Computed values

orthorhombic Hf2TiCoV4Ge4 (Amm2), under 5 GPa | r2SCAN (remark: without LO-TO splitting) | maximum zone-center phonon frequency (no LO-TO splitting) 347 cm^-1
Gd2BiO2 (I4/mmm), +2% biaxial strain in the (001) plane, other dimensions held | CHGNet 0.3.0 (machine-learned potential) (remark: without LO-TO splitting) | maximum zone-center phonon frequency (no LO-TO splitting) 409 cm^-1
delta-Pd2Al3 | PBEsol (remark: without LO-TO splitting) | maximum zone-center phonon frequency (no LO-TO splitting) 339 cm^-1
In2SnS5 (P1), on the lattice of In2SnSe5 | r2SCAN (remark: without LO-TO splitting) | maximum zone-center phonon frequency (no LO-TO splitting) 369 cm^-1